DFT results

Crystal & Symmetry & System & Theory & Remark & Distance from the Ag atom to its nearest neighbour, O (charge +5) [Å] & Distance from the Ag atom to its nearest neighbour, O (charge +4) [Å] \\
\hline
rhombohedral LiNbO3 & #161 & Ag in an interstitial position & HSE06 & this charge state isn't settled & 1.97 & 2.00 \\